| formula | symmetry | system | method | remark | defect formation energy [eV] |
|---|---|---|---|---|---|
| Cr3GaTiSe8 | R3m | neutral Ga(i) defect, 26-atom cell, from the pure elements | HSE | doubtful: it includes the strain energy of another functional's geometry | 0.94 |